According to DFT (PBEsol), CsGe<sub>2</sub>KPd (P-6m2) ((10-10) plane strained biaxially by +2%, remaining dimensions unchanged) has a lowest zone-center optical phonon frequency (negative if imaginary) of 21.22 1/cm. According to MACE-MPA-0 (machine-learned potential), Au<sub>2</sub>Si<sub>5</sub>Sr<sub>2</sub>Zn (Amm2) (+1% [100] uniaxial strain, lateral dimensions fixed) has a lowest zone-center optical phonon frequency (negative if imaginary) of 60.65 1/cm. According to PET-MAD-S 1.6+D3(BJ) (machine-learned potential), cinnabar-type CdTe (P3121) has a lowest zone-center optical phonon frequency (negative if imaginary) of 23.57 1/cm. At the DFT (PBEsol) level, Ca<sub>2</sub>Cu<sub>2</sub>Sn (Cmmm) (in the Y<sub>2</sub>Cu<sub>2</sub>Sn lattice) shows a lowest zone-center optical phonon frequency (negative if imaginary) of 91.77 1/cm. At the PET-OMat-S (machine-learned potential) level, Ga3AlP2N2 (Amm2) shows a lowest zone-center optical phonon frequency (negative if imaginary) of 93.50 1/cm. At the DFT (PBEsol) level, Hf<sub>2</sub>RhZr (P4/mmm) shows a lowest zone-center optical phonon frequency (negative if imaginary) of 82.73 1/cm. At the hybrid DFT (HSE06) level, AlCoIrTa (Pmmm) (in the TaRuIrAl lattice) (remark: doubtful) shows a lowest zone-center optical phonon frequency (negative if imaginary) of 85.62 1/cm. At the r²SCAN+D3(BJ) level, AlPSSi (P3m1) shows a lowest zone-center optical phonon frequency (negative if imaginary) of 98.71 1/cm.